DFT results

Q: What does PBEsol give for hexagonal PtPb?
A: The near-Fermi-level density of states (DOS, window half-width ≈ 0.2 eV) is 0.482 states/eV per atom and the ⟨v$_F$⟩ is 8.005 10⁵ m/s.